ωB97M-V/SMD//B3LYP-D4 gives TS1 for Ga–N cleavage by HBr in the GaN cluster model GaCl2(H2O)-NH2 in aqueous solution (3 further explicit waters, etchant at 1 mol/L, its parts already together, a path on which the metal first binds the new group; at this point: Ga-Br forms) a Ga-N WBO (bond to leaving group) of 0.45 and a WBI(Ga–Br, forming) of 0.29.